Simulation summary

## Sn2Ge3 [Cm], neutral Sn vacancy (site 4 of 4), 30-atom cell, Sn-rich
DFT (PBEsol) results
energy of formation: 2.42 eV